{"formula": "Li2AgIn", "sg": "F-43m", "case": "neutral Ag vacancy defect (Vac_Ag), supercell of 32 atoms", "xc": "DFT (r2SCAN)", "density of states N(E) averaged over approximately EF ± 0.4 eV [states/eV per atom]": 0.322}
{"formula": "Co2ZrSi2", "sg": "I4/mmm", "xc": "revPBE", "density of states N(E) averaged over approximately EF ± 0.4 eV [states/eV per atom]": 0.555}